Formula	System	Functional	Remark	C_Q(¹⁷O) [MHz]
amorphous Ga2O3 (a-Ga2O3)	O atom (bonded to 3 Ga; 3.02 Å from the defect) at interstitial H (charge +1; as a hydroxyl; nearest metals Ga at 2.5 Å, Ga at 2.7 Å, Ga at 2.8 Å, Ga at 2.8 Å and Ga at 2.8 Å)	HSE06 on r2SCAN geometries	such values missed their lab check; a learned potential made the glass	5.89